Calculated properties

orthorhombic Ta2Cu (Fmmm, no. 69)
functional: LDA
near-Fermi-level density of states (DOS, window half-width ≈ 0.2 eV): 0.680 states/eV per atom
average Fermi velocity: 4.902 10⁵ m/s